With r²SCAN+rVV10, we obtain for a cluster of 5 Ag atoms on the clean β-Si3N4(0001) surface (lowest heaped or upright form) (remark: the surface is metastable, as it has a lower form) a shortest Ag-Ag internuclear distance in the cluster of 2.57 Å, a minimum distance to surface N atoms of 2.17 Å, a qB(cluster) of 0.74 e, a net spin magnetization of the cluster by Hirshfeld partitioning of 0.3 μ_B and an adhesion energy relative to the free cluster frozen in its supported geometry (positive = bound) of 7.56 eV.
With CCSD(T)//PBE0-D3(BJ), we obtain for the gas-phase reaction ScCp3 → ScCp2 + Cp (remark: not checked against measurements) a BDE at 298 K of 316.9 kJ mol⁻¹.
With HSE06 on r²SCAN geometries, we obtain for an O atom (bonded to 2 Ga and 1 Zn; 2.80 Å from the defect) at an O vacancy holding one H (charge -1; as H on metal; the missing O was bonded to 1 In and 2 Ga; nearest metals Ga at 1.8 Å, Ga at 2.0 Å, Ga at 2.8 Å, In at 3.0 Å and Zn at 3.3 Å) in amorphous InGaZnO_x (In/Ga/Zn molar ratio 1/3/2) (remark: such values missed their lab check; a learned potential made the glass; metals trap two of the electrons, and in HSE06 such forms are almost never as stable as charge +1; includes a lasting rearrangement of the glass) a ¹⁷O quadrupolar coupling constant C_Q of 4.08 MHz.
Calculations on an In atom (neighbours O at 2.07, 2.07, 2.12, 2.16 and 2.23 Å; nearest metal In at 3.07 Å; 2.5 Å from the defect) at an O vacancy (charge +2; the missing O was bonded to 2 In, 1 Ga and 1 Zn; nearest metals Zn at 2.1 Å, In at 2.5 Å, In at 2.5 Å, Ga at 2.7 Å and In at 3.5 Å) in amorphous InGaZnO_x (In/Ga/Zn molar ratio 3/1/1) with r²SCAN ΔSCF (remark: not checked against measurements; a learned potential made the glass; includes a lasting rearrangement of the glass; without the cell's charged background, about 0.2 eV higher per unit of positive charge) yield an In 3d core-level binding energy shift relative to the In average in the defect-free film of 0.10 eV.
Calculations on CH3C(O)2CC(CH)O on the (10-15) surface of ruthenium with optB88-vdW//rev-vdW-DF2 (remark: the same calculation in rev-vdW-DF2 missed its lab check) yield an E_f [CH4(g)/H2O(g)/H2(g) reference] of 4.34 eV.
With PBE0-D3(BJ), we obtain for gaseous BBr3 a total dipole moment of 0.00 D, a HOMO level of -8.27 eV, a calculated E_LUMO − E_HOMO of 6.20 eV, a zero-point vibrational correction of 15.8 kJ mol⁻¹, a standard entropy S° at 298 K of 324 J/(mol K) and a harmonic ν̃ of the most intense IR band of 834 cm⁻¹.
With ωB97X-D3(BJ), we obtain for gaseous Ru(cod)(CO)2 (cod: 1,5-cyclooctadiene) a magnitude of the dipole moment of 3.51 D.
Calculations on N-for-O substitution at the (100)-plane 180° ferroelectric domain wall in o-phase (Pca2_1) ZrO2 (with the tetragonal pattern kept and the polar layers in register, charge -1, defect at (0.25, 0.75, 0.25) of the non-polar parent's cell, 3-fold O site, one defect per 51 Å² of wall) with r²SCAN+rVV10 yield a minimum N bond length at the lowest-energy domain-wall site of 2.04 Å, a Bader charge on N at the lowest-energy domain-wall site of -1.68 e, a shortest bond distance around N in the more stable domain of 2.01 Å and a N Bader charge in the more stable domain of -1.65 e.
Calculations on an O atom (bonded to 1 Ga and 3 Zn; 3.78 Å from the defect) at interstitial H (charge -1; as H on metal; nearest metals Zn at 1.7 Å, Ga at 1.8 Å, In at 2.6 Å, Ga at 3.2 Å and Zn at 3.2 Å) in amorphous InGaZnO_x (In/Ga/Zn molar ratio 3/1/2) with HSE06 on r²SCAN geometries (remark: such values missed their lab check; a learned potential made the glass; usually not the lowest form at this charge) yield a ¹⁷O quadrupolar coupling constant C_Q of -0.78 MHz.
Calculations on the gas-phase dissociative ionization e⁻ + Hf(SiH3)(OMe)3 → Hf(SiH3)(OMe)2 + OCH3⁺ (rearranged) + 2 e⁻ with ωB97M-V//ωB97X-D3(BJ) (remark: not checked against measurements) yield an Eth (thermochemical, 0 K) of 12.60 eV.
Calculations on the reaction O-H* + Hf(NMe2)4 → O-Hf(NMe2)3* + HNMe2 (Hf(NMe2)4 = tetrakis(dimethylamido)hafnium) at a full inhibitor layer of hexanethiol (bound by HexSH + OH* → C6H13S* + H2O; 4.2 per nm²), less one molecule per cell, on amorphous HfO2 with 6.7 OH/nm² (1.19 nm² cell) with r²SCAN+rVV10 (remark: not checked against measurements; an unconfirmed saddle; one patch of a glass that a learned potential made) yield a transition-state energy referenced to the reactants at infinite separation of 0.53 eV, a transition-state energy relative to the adsorbed state of 1.32 eV and a shift of the transition-state energy by the inhibitor, inhibited less uninhibited surface, each at its best site of 2.59 eV.
Calculations on amidinate ligand loss Al(Me-amd)(CH3)2* → Al(CH3)2* + Me-amd* on mixed Al/Ni-terminated NiAl(110) (Me-amd: N,N'-dimethylacetamidinate) with rev-vdW-DF2 (remark: this method missed its lab check) yield an activation energy from the adsorbed reactant of 0.32 eV and an Ea,app (from the gas-phase reactant) of -1.05 eV.
Calculations on an O atom (bonded to 3 Al at 1.77 to 1.90 Å; 1.6 Å into the amorphous Al2O3 from the interface) in a stack of Al2O3 on the As-terminated In0.5Ga0.5As(001) surface with PBEsol ΔSCF on HSE06 geometries (remark: atoms' shifts narrowly missed their lab check; one small model of the interface; the alloy is an ordered stand-in) yield an oxygen 1s binding energy minus its average over the interior of the amorphous Al2O3 layer of -0.54 eV, an initial-state component of the oxygen 1s chemical shift from the mean peak position inside the amorphous Al2O3 of -0.26 eV and a total minus initial-state O 1s core-level shift (both relative to the mean line inside the amorphous Al2O3) of -0.28 eV.
Calculations on the homogeneous gas-phase silylation step MoO2F2 + Si2H6 → MoO2(SiH3)F + SiH3F with PBE0-D3(BJ)//ωB97X-D3(BJ) (remark: not checked against measurements) yield a ΔH‡ (298 K, singlet path, vs. separated reactants) of 118.1 kJ mol⁻¹.
Calculations on dissociative electron attachment to gas-phase Sn(OH)4 producing Sn(OH)3⁻ and OH with B2GP-PLYP-D3(BJ)//ωB97X-D3(BJ) (remark: not checked against measurements) yield an Eth (thermochemical, 0 K) of 0.72 eV.
Calculations on tricarbonyl(2,3-dimethylbutadiene)ruthenium adsorbed on Mo(110) surface covered by half a monolayer of oxygen on triply coordinated sites in a (2×1) pattern (1.12 nm² cell) with r²SCAN+rVV10 (remark: includes a rearrangement of the surface) yield a shortest C–Mo distance between the molecule and the surface (C in the molecule, Mo in the surface) of 2.07 Å, a shortest O–Mo distance between the molecule and the surface (O in the molecule, Mo in the surface) of 2.15 Å, a largest relative C–O bond length change (elongation) in the adsorbed molecule of 17 % and a net Bader charge on the adsorbed molecule of -1.44 e.
With r²SCAN+rVV10//rev-vdW-DF2, we obtain for the surface reaction SiClN(C(CH3)(NCH3))(CH3)(ads) → SiN(C(CH3)(NCH3))(CH3)(ads) + Cl(ads) on IrSi(011) with Si termination (lattice parameters b < a < c) (remark: not checked against measurements) a ΔEr (each adsorbed species calculated separately) of -0.03 eV.
With RPBE//r²SCAN+rVV10, we obtain for the reaction I(g) → I(surface) on I adsorbed on clean Pt(111), coverage 3.7 nm⁻² (0.80 nm² cell) (remark: r2SCAN+rVV10 missed its lab check; r2SCAN+rVV10's magnetism here may be an artefact) a coverage-averaged reaction energy, 0 → this coverage of -2.04 eV.
Calculations on a C atom (bonded to 1 Hf at 2.23 Å and 5 Ta at 2.23 to 2.41 Å; in the electrode's outer plane) in a stack of TaC(001)/monoclinic HfO2(001)/TaC(001) with LAK ΔSCF on r²SCAN geometries (remark: atoms' shifts narrowly missed their lab check; one small model of the interface) yield a C 1s BE (vs. EF, calibrated to one measured line) of 282.85 eV and a C 1s CLS vs. mean BE inside the electrode of -0.18 eV.
Calculations on the reaction P=O + H2O → P(OH)-OH of one molecule with one P=O bond in Si28B6P4O75 glass (a borophosphosilicate with Si, B and P in the atomic proportions 14:3:2) (lowest found in a search over such bonds) with r²SCAN+rVV10 (remark: this method missed its lab check on reaction energies; the glass is a bond-switching model) yield a reaction energy ΔE referenced to the isolated molecule and the bare glass, negative if favorable of -0.84 eV.
With a mean-field microkinetic model on optB88-vdW//rev-vdW-DF2 (worse than guessing on published processes), we obtain for thermal ALD of Al3Ta on Al-terminated Al3Ta(110) from Ta(CH3)3Cl2, then AlH(CH3)2 (doses: 10 Pa for 2 s then 100 Pa for 10 s, with 5 s purges) (remark: this model missed its lab check; growth from the precursor alone may be false; the model has no sink for the precursor's carbon, so any that stays limits growth; saturation is unsure, as dense layers rebuild the surface; the cycles deposit an excess of the co-reactant's metal, off the film's composition; the amount may depend on the film's assumed reach; the co-reactant alone keeps depositing its own metal) a net Al atom uptake per ALD cycle at 400 °C of 4100 atoms/nm² and a net Ta atom uptake per ALD cycle at 400 °C of 21 atoms/nm².
Calculations on the gas-phase dissociative electron attachment e⁻ + RhMe(CO)3 → Rh(CO)3⁻ + CH3 with B2GP-PLYP-D3(BJ)//ωB97X-D3(BJ) (remark: not checked against measurements) yield an Eth (thermochemical, 0 K) of -0.30 eV.
With r2SCAN, we obtain for a Ga atom (bonded to 6 O; 3.53 Å from the defect) at an O vacancy holding one H (charge -1; as H on metal; the missing O was bonded to 2 In and 2 Zn; nearest metals Zn at 1.7 Å, Zn at 1.9 Å, In at 2.7 Å, In at 2.7 Å and Ga at 3.2 Å) in a-InGaZnO4 (cooling rate 270 K/ps) (remark: not checked against measurements; a learned potential made the glass; metals trap two of the electrons, and in HSE06 such forms are almost never as stable as charge +1; includes a lasting rearrangement of the glass; without the cell's charged background, about 0.2 eV higher per unit of positive charge; with the core hole its sign may differ) a ΔEB(Ga 1s, initial state) with respect to the pristine-film Ga average of -0.37 eV and an initial-state gallium 1s core-electron binding energy minus that of the same atom without the defect of 0.15 eV.
With ωB97X-D3(BJ), we obtain for the transition state of the gas-phase reaction RuO4 + SiF(OH)(OSiH3)2 → RuO3(OSiF(OSiH3)2)(OH) (singlet path; second reactant: a molecular model of a silanol beside a fluoride; surface modeled: silica) a length of the H-O bond being cleaved of 1.34 Å, a bond order (Mayer) of the H–O bond undergoing cleavage of 0.29, a d(Ru–O) of the forming bond of 2.23 Å, a Mayer bond order of the incipient Ru···O bond of 0.48, a d(H–O) of the forming bond of 1.11 Å and a Mayer bond order of the incipient H···O bond of 0.64.